Relaxed structures from a DFT study of the recoil ejection of Si from the surface of initially bare β-Si3N4(10-10), then modified (2 N replaced by 3 O: 6.0 per nm²)

They can include metastable forms, forms that only their symmetry keeps from distorting, and reference structures, such as a clean host or a free molecule. Many lattices were held, and may come from another functional. Learned potentials proposed many of the starting structures, and made any amorphous part.

A slab (12 H, 32 N, 24 O and 36 Si atoms), relaxed in r2SCAN with the first 48 atoms held:
104
Lattice="11.5584 0 0 -1.5723 11.451 0 0 0 22.2" pbc="T T F"
H 10.957 0.417 2
H 8.768 2.325 2
H 6.58 4.234 2
H 4.391 6.142 2
H 2.203 8.051 2
H 0.014 9.96 2
H 4.838 0.961 3.159
H 2.649 2.869 3.159
H 0.461 4.778 3.159
H 9.831 6.686 3.159
H 7.642 8.595 3.159
H 5.454 10.504 3.159
Si 10.872 0.317 3.477
Si 8.683 2.225 3.477
Si 6.495 4.134 3.477
Si 4.306 6.042 3.477
Si 2.118 7.951 3.477
Si -0.071 9.859 3.477
N 5.232 0.477 3.956
N 9.247 0.663 3.975
N 3.044 2.386 3.956
N 7.058 2.571 3.975
N 0.855 4.294 3.956
N 4.87 4.48 3.975
N 10.225 6.203 3.956
N 2.681 6.388 3.975
N 8.037 8.111 3.956
N 0.493 8.297 3.975
N 5.848 10.02 3.956
N 9.863 10.205 3.975
N 0.355 1.511 4.179
N 9.725 3.42 4.179
N 7.536 5.328 4.179
N 5.348 7.237 4.179
N 3.159 9.145 4.179
N 0.971 11.054 4.179
Si 1.998 1.187 4.629
Si -0.191 3.095 4.629
Si 9.18 5.003 4.629
Si 6.991 6.912 4.629
Si 4.803 8.82 4.629
Si 2.614 10.729 4.629
Si 6.138 1.516 4.997
Si 3.95 3.425 4.997
Si 1.761 5.333 4.997
Si -0.427 7.242 4.997
Si 8.943 9.15 4.997
Si 6.754 11.059 4.997
N 7.227 0.57 5.953
N 5.077 2.503 5.956
N 2.854 4.38 5.964
N 0.686 6.316 5.956
N 10.061 8.243 5.959
N 7.863 10.153 5.983
O 2.339 1.232 6.235
O -0.129 3.384 6.249
O 7.093 7.029 6.24
O 4.95 8.949 6.224
O 2.798 10.81 6.245
O 9.26 5.124 6.267
O 9.106 2.276 6.691
O -0.013 1.05 7.039
Si 10.619 2.359 7.214
Si 7.934 1.304 7.31
Si 1.503 1.416 7.602
Si 5.177 2.459 7.679
Si 2.813 4.236 7.692
Si 0.639 6.298 7.683
Si 10.043 8.252 7.703
Si 7.829 10.15 7.74
Si 7.237 7.232 7.842
Si 5.044 9.013 7.825
Si 2.957 10.967 7.837
Si 9.419 5.405 7.86
O 1.906 2.917 8.122
O 4.413 1.096 8.226
N 6.838 2.323 8.154
O -0.554 5.306 8.209
N 8.906 7.015 8.208
N 0.107 7.873 8.212
N 6.718 8.848 8.23
N 8.872 0.247 8.338
N 4.439 3.922 8.277
N 2.171 5.752 8.302
N 9.448 9.773 8.302
O 4.432 10.441 8.304
O 4.085 7.829 8.375
O 6.303 6.09 8.522
O 1.885 10.009 8.562
O 1.507 0.37 8.833
O 10.571 2.443 8.839
O 8.596 4.351 8.758
Si 3.131 6.85 9.25
Si 5.343 5.016 9.284
Si 0.994 8.871 9.293
Si 7.605 3.24 9.404
Si -1.183 10.754 9.403
Si 9.704 1.219 9.536
O 2.064 7.841 10.029
O 6.389 4.064 10.143
O 4.199 5.903 10.075
O 10.803 0.201 10.228
O -0.165 9.682 10.154
O 8.519 2.138 10.258
